DFT results

With r2SCAN+rVV10, we obtain for Mg2Sn2As3P (C2) a ρ of 4.21 g/cm3, a formation energy with respect to competing phases of 2 meV atom⁻¹ and an atomisation energy per atom of 3.31 eV/atom.
With r2SCAN+U+rVV10, we obtain for CrP2O7 (P21) a shear modulus μ of 47 GPa and a Young's modulus of elasticity of 114 GPa.
Calculations on ScTa3N6(10-2) surface (P21/m) with DFT (r2SCAN) yield a surface energy σ of 1.0 J m-2.
With r2SCAN+rVV10, we obtain for LaBi3O4Br4 (C2/m) a V/N of 21 A^3/atom.